When substitutional Al on the Sc sublattice at the Σ3 (112)/[11̄0] STGB in L1_2 Al₃Sc (one antisite atom per 1.64 nm²) is calculated with GGA-PBEsol (remark: not checked against measurements), the lowest segregation energy, referenced to a substitutional site in bulk Al₃Sc (negative values favour segregation) is -1.68 eV.